Within r2SCAN-D4/SMD//B3LYP-D4, the breaking of the Zn-Se bond in a cluster model of ZnSe, Zn(OH)(H2O)2-SeH, on reaction with H3PO4 in the aqueous phase (plus 3 explicit H2O, etchant conc. 1 M, route beginning with attachment of the incoming group to the metal) (remark: this method missed its lab check; the metal has fewer neighbors than in many solids, so may react far more easily than its film; the metal may hold too few waters; ωB97M-V's barriers on metals are below measured ones) is found to have a Gibbs energy of activation at 25 °C taken as the largest increase from the reactants or any preceding minimum of 48.9 kJ/mol and a log10 of the Eyring rate constant per bond (s⁻¹) at 25 °C and 1 M etchant of 4.2.